Computed values

According to GGA-PBEsol, Zr2VRu3Si3 [No. 38] ((001)-plane biaxial strain: +1%) has a distance from V to its farthest first-shell neighbor of 3.029 Å and an out-of-plane strain normal to (001) of -0.788 %. According to r²SCAN, Ta3VO10 [No. 6] (uniaxially strained by -2% along [100]) has a distance from V to its farthest first-shell neighbor of 1.735 Å and a mean strain normal to the load axis of 0.379 %. At the GGA-PBEsol level, Ti3VSi3Ge [No. 6] ((010)-plane biaxial strain: +2%) shows a distance from V to its farthest first-shell neighbor of 3.223 Å and an out-of-plane strain normal to (010) of -1.948 %. According to PBE+D3(BJ), InVSe4 [No. 31] ((001)-plane biaxial strain: -1.6%) has a distance from V to its farthest first-shell neighbor of 2.560 Å and an out-of-plane strain normal to (001) of 1.533 %. According to r²SCAN, TiVGe4 [F222] (+1% uniaxial strain along [010]) has a distance from V to its farthest first-shell neighbor of 2.867 Å and a mean strain normal to the load axis of -0.107 %. According to r²SCAN, Ta2NbVO10 [Pm] (+2% uniaxial strain along [100]) has a distance from V to its farthest first-shell neighbor of 2.030 Å and a mean strain normal to the load axis of -0.346 %. According to GGA-PBE, HfVSi4 [No. 38] (pressure: 5 GPa) has a distance from V to its farthest first-shell neighbor of 2.687 Å and a relative volume variation of -3.442 %. At the GGA-PBEsol level, VNbO4 [No. 65] ((010)-plane biaxial strain: +2%) shows a distance from V to its farthest first-shell neighbor of 2.003 Å and an out-of-plane strain normal to (010) of -0.923 %.